Within RPBE//r2SCAN+rVV10, HCl-adsorbed a-HfO2 (0.8 HCl/nm², initially bare surface) (1.20 nm² cell) (remark: one patch of a glass that a learned potential made) is found to have a shift of the vacuum level from the unmodified surface, relative to the potential deep in the slab of 0.09 eV.
Within RPBE//r2SCAN+rVV10, β-Si3N4(0001) with 6.0 NH2 and 6.0 NH per nm², after replacing 4.0 NH2 per nm² by F (1.50 nm² cell) is found to have a shift of the vacuum level from the unmodified surface, relative to the potential deep in the slab of 1.19 eV.